Simulation summary

Crystal, System, Method, Wiberg bond order from Si to the ligand's phenolic O, min. Si–O(hydroxo) Wiberg bond order (WBO), Largest Si–O(hydroxo) Wiberg bond index
water-solvated [Si(C6H5O3)(OH)3] complex, "tetrahedral, singlet, ligand bound by 1 phenolic O; ligand, in any protonation state: maltolate", ωB97M-V/SMD//B3LYP-D4 with no outer waters, 0.66, 0.74, 0.75
water-solvated [Si(C6H5O)(OH)3] complex, "tetrahedral, singlet, ligand bound by 1 phenolic O; ligand, in any protonation state: phenolate", ωB97M-V/SMD//B3LYP-D4 with no outer waters, 0.69, 0.76, 0.77